Task: estimate the r²SCAN+rVV10 result for Ag1 Ga1 Nb2 S5 (P2_1/m).
Answer: crystal density 5.05 g/cc, E_compound − E_competing phases 36 meV/atom and cohesive energy E_c 4.90 eV per atom